Computed values

Task: estimate the r2SCAN+rVV10 result for K₃TlCe₂Se₆ (C2/m, monoclinic).
Answer: conduction-band density-of-states effective mass 26 m0, 300 K effective density of conduction-band states NC 3.3e+21 cm⁻³, CB1–CB2 separation 0.00 eV, hole effective mass mh* 4.1 m0, valence-band density-of-states effective mass 5.3 m0 and valence band effective density of states Nv at 300 K 3.1e+20 cm⁻³

Task: estimate the r²SCAN result for Rb₃AcU₂O₉ (P3̄m1, trigonal).
Answer: conduction-band density-of-states effective mass 25 m0, 300 K effective density of conduction-band states NC 3.2e+21 cm⁻³, CB1–CB2 separation 0.00 eV, hole effective mass mh* 1.0 m0, valence-band density-of-states effective mass 2.5 m0 and valence band effective density of states Nv at 300 K 1e+20 cm⁻³

Task: estimate the r²SCAN result for Rb₂KInH₆ (Fm3̄m, cubic).
Answer: conduction-band density-of-states effective mass 0.37 m0, 300 K effective density of conduction-band states NC 5.7e+18 cm⁻³, CB1–CB2 separation 2.77 eV, hole effective mass mh* 9.5 m0, valence-band density-of-states effective mass 22 m0 and valence band effective density of states Nv at 300 K 2.6e+21 cm⁻³

Q: What does r²SCAN give for Rb₄BeO₃ (P1̄, triclinic)?
A: The conduction-band density-of-states effective mass is 0.46 m0, the 300 K effective density of conduction-band states NC is 7.8e+18 cm⁻³, the CB1–CB2 separation is 1.85 eV, the hole effective mass mh* is 9.7 m0, the valence-band density-of-states effective mass is 9.1 m0 and the valence band effective density of states Nv at 300 K is 6.9e+20 cm⁻³.

Q: What does r²SCAN give for La₃Ga₃Al₂SnO₁₄ (P321, trigonal)?
A: The conduction-band density-of-states effective mass is 0.46 m0, the 300 K effective density of conduction-band states NC is 7.9e+18 cm⁻³, the CB1–CB2 separation is 0.91 eV, the hole effective mass mh* is 4.7 m0, the valence-band density-of-states effective mass is 7.3 m0 and the valence band effective density of states Nv at 300 K is 5e+20 cm⁻³.

Q: What does r2SCAN+U give for NiSc₂SnO₆ (R3, rhombohedral)?
A: The conduction-band density-of-states effective mass is 0.54 m0, the 300 K effective density of conduction-band states NC is 9.8e+18 cm⁻³, the gap to the next-higher conduction band in the same spin channel is 0.46 eV, the hole effective mass mh* is 9.5 m0, the valence-band density-of-states effective mass is 18 m0 and the valence band effective density of states Nv at 300 K is 1.9e+21 cm⁻³.

Task: estimate the r²SCAN result for NaS3 (P21/c).
Answer: conduction-band density-of-states effective mass 0.94 m0, 300 K effective density of conduction-band states NC 2.3e+19 cm⁻³, CB1–CB2 separation 0.78 eV, hole effective mass mh* 1.3 m0, valence-band density-of-states effective mass 1.3 m0 and valence band effective density of states Nv at 300 K 3.8e+19 cm⁻³

Q: What does r²SCAN give for Cs2CaZn2O4 (C2/m)?
A: The conduction-band density-of-states effective mass is 0.38 m0, the 300 K effective density of conduction-band states NC is 5.8e+18 cm⁻³, the CB1–CB2 separation is 1.65 eV, the hole effective mass mh* is 3.2 m0, the valence-band density-of-states effective mass is 4.2 m0 and the valence band effective density of states Nv at 300 K is 2.1e+20 cm⁻³.

Q: What does r²SCAN give for LaAu2O4 (C2/c)?
A: The conduction-band density-of-states effective mass is 9.1 m0, the 300 K effective density of conduction-band states NC is 6.9e+20 cm⁻³, the gap to the next-higher conduction band in the same spin channel is 0.14 eV, the hole effective mass mh* is 8.7 m0, the valence-band density-of-states effective mass is 11 m0 and the valence band effective density of states Nv at 300 K is 9.3e+20 cm⁻³.

Q: What does r2SCAN+rVV10 give for Ce(NH₃)₃Cl₃ (P1̄, triclinic)?
A: The conduction-band density-of-states effective mass is 20 m0, the 300 K effective density of conduction-band states NC is 2.2e+21 cm⁻³, the gap to the next-higher conduction band in the same spin channel is 0.00 eV, the energy distance to the bottom of the conduction band of opposite spin is 0.79 eV, the valence-band density-of-states effective mass is 19 m0 and the valence band effective density of states Nv at 300 K is 2.1e+21 cm⁻³.

Task: estimate the r2SCAN+rVV10 result for FrNpSe₂ (P6₃/mmc, hexagonal).
Answer: conduction-band density-of-states effective mass 1.3 m0, 300 K effective density of conduction-band states NC 3.7e+19 cm⁻³, gap to the next-higher conduction band in the same spin channel 0.35 eV, hole effective mass mh* 1.6 m0, valence-band density-of-states effective mass 1.8 m0 and valence band effective density of states Nv at 300 K 6.2e+19 cm⁻³

Q: What does r2SCAN+U+rVV10 give for Li₂Mn₂Br₇ (C2/m, monoclinic)?
A: The conduction-band density-of-states effective mass is 2.1 m0, the 300 K effective density of conduction-band states NC is 7.5e+19 cm⁻³, the gap to the next-higher conduction band in the same spin channel is 3.10 eV, the hole effective mass mh* is 1.3 m0, the valence-band density-of-states effective mass is 2.9 m0 and the valence band effective density of states Nv at 300 K is 1.2e+20 cm⁻³.